{"formula": "trigonal Ni12Cu2Al13Ge2 (0001)", "sg": "P-3m1", "case": "slab: large", "xc": "r2SCAN meta-GGA", "r²SCAN adsorption energy of Cl [eV]": -0.06}
{"formula": "cubic TaNi4Zn", "sg": "F-43m", "xc": "r2SCAN meta-GGA", "modulus of rigidity [GPa]": 96, "Young's modulus E [GPa]": 252}
{"formula": "monoclinic Ge2MoN4", "sg": "P21/m", "xc": "HSE06 hybrid DFT", "calculated direct band gap [eV]": 1.46, "calculated Eg^SOC [eV]": 1.21}
{"formula": "hexagonal LaCuGe", "sg": "P-6m2", "xc": "r2SCAN meta-GGA", "formation energy [eV atom⁻¹]": -0.72}
{"formula": "orthorhombic RaNbO3", "sg": "Amm2", "case": "no spin", "xc": "r2SCAN+rVV10", "mass density [g/cm^3]": 8.49, "crystal binding energy relative to isolated atoms [eV atom⁻¹]": 6.45, "total DOS at the Fermi energy [per eV per atom]": 0.259}
{"formula": "hexagonal Pt2SnGe2", "sg": "P63/mmc", "xc": "r2SCAN meta-GGA", "modulus of rigidity [GPa]": 42, "Young's modulus E [GPa]": 114}
{"formula": "rhombohedral CdAlO2 (01-15)", "sg": "R-3m", "xc": "r2SCAN+U", "surface formation energy [J/m^2]": 0.39}
{"formula": "BaSr2Fe2O6", "sg": "I4/mmm", "xc": "r2SCAN+U", "compression modulus [GPa]": 116}